The reaction O-H* + SiH2(NEt2)2 → O-SiH2(NEt2)* + HNEt2 (SiH2(NEt2)2 = bis(diethylamino)silane) on methylated amorphous SiO2 (a model of SiOCH), with 2.8 Si-CH3 and 1.4 OH per nm² (1.45 nm² cell, gas at 10 Pa) was studied in transition-state theory on optB88-vdW//r2SCAN+rVV10 (remark: r2SCAN+rVV10 missed its lab check on sticking probabilities; a higher saddle may lie on the way; one patch of a glass that a learned potential made; the slab may have a lower form), where its log10 of the net turnover frequency in s⁻¹ at 150 °C, neglecting competing reactions equals 4.3, its log10 of the net turnover frequency in s⁻¹ at 250 °C, neglecting competing reactions equals 3.7, its log10 of the net turnover frequency in s⁻¹ at 350 °C, neglecting competing reactions equals 2.7 and its log10 of the net turnover frequency in s⁻¹ at 450 °C, neglecting competing reactions equals 1.9.